DFT results

1. CaGeC [P4/nmm]: PBEsol ΔEf 0.15 eV/atom